DFT results

surface-fluorinated (-111)-oriented monoclinic HfO2 (fluorine areal density 18.3 nm⁻²), C atom (bonded to 3 H and N; one of 8 alike) of intact adsorbed Zr(NMe2)4, coverage 0.76 per nm² by r2SCAN ΔSCF on r2SCAN+rVV10 geometries (remark: not checked against measurements; the surface is metastable, as it has a lower form; a bond of the surface opens) => C 1s CLS relative to gas-phase Zr(NMe2)4 reference (C bonded to 3 H and N, mean over 8 atoms) 1.37 eV, initial-state part of the C 1s shift (relative to C bonded to 3 H and N in gaseous Zr(NMe2)4, a mean over 8 such atoms) 2.16 eV, screening contribution to the C 1s CLS vs. C bonded to 3 H and N in gas-phase tetrakis(dimethylamido)zirconium, mean of 8 such atoms -0.79 eV
amorphous SiO2 with 4.1 OH per nm², C atom (bonded to H, 2 C and Mg; one of 6 alike) of intact adsorbed MgCp2, coverage 0.69 per nm² by HSE06 ΔSCF on r2SCAN+rVV10 geometries (remark: not checked against measurements; one small patch, and a learned potential made the glass; the surface is metastable, as it has a lower form; partly dissociated, with a bond stretched by over 18%) => C 1s binding energy minus that of C bonded to H, 2 C and Mg in gaseous MgCp2 -0.79 eV
Al2O3 (amorphous, 7.2 surface OH per nm²), C atom (bonded to 2 H, N and C; one of 4 alike) of intact adsorbed SiH2(NEt2)2, coverage 0.45 per nm² by r2SCAN ΔSCF on r2SCAN+rVV10 geometries (remark: not checked against measurements; one small patch, and a learned potential made the glass; the surface is metastable, as it has a lower form) => ΔEB(C 1s) relative to gas-phase bis(diethylamino)silane (C bonded to 2 H, N and C) -0.11 eV, initial-state part of the C 1s shift (relative to C bonded to 2 H, N and C in gaseous SiH2(NEt2)2) 0.79 eV, final-state (screening) part of the C 1s shift (relative to C bonded to 2 H, N and C in gaseous SiH2(NEt2)2) -0.90 eV